Simulation summary

Crystal & Space group & Functional & Result \\
\hline
Sr11Ir4O24 & I4_1/a, No. 88 & r²SCAN & Sr root mean square displacement (1D RMSD) at 0 K 0.042 Å; Ir root mean square displacement (1D RMSD) at 0 K 0.028 Å; O root mean square displacement (1D RMSD) at 0 K 0.061 Å \\
Sr3Sb2Te2S4 & R-3m & r²SCAN+rVV10 and r²SCAN & Fröhlich coupling constant α for electrons 1.15; electron-polaron binding energy Eb 25 meV; e⁻ polaron eff. mass 0.28 m₀; hole Fröhlich parameter αh 2.66; polaron binding energy for holes 59 meV; polaron mass for holes 2.4 m₀ \\